Computed values

[hybrid DFT (HSE06)] titanite-type CaAlSiO4F, Ge substituting for Al, 1 in 6: computed maximum bandgap in the neighbourhood of the Fermi energy = 3.551 eV, computed ε(lowest unoccupied) − ε(highest occupied) = 1.558 eV, net spin magnetic moment per cell = 1 μ_B, largest single-site spin moment (m_max) = 0.314 μ_B